Computed values

Formula, Space group, System, Method, Result
trigonal B2C2HfSr (11-20) surface, #164, 8.9 Å thin film, r²SCAN, mean nearest-neighbor separation 1.976 Å; geometric slab thickness excluding atomic radii 9.332 Å; min. internuclear distance 1.604 Å
monoclinic NiYZn3 (010) surface, #11, 4.0 Å thin film, PBEsol+DMFT, largest lasting magnetic moment of any d shell in the paramagnetic regime 0.043 μ_B; maximum instantaneous local moment of a d shell 0.929 μ_B; quasiparticle mass enhancement 1.069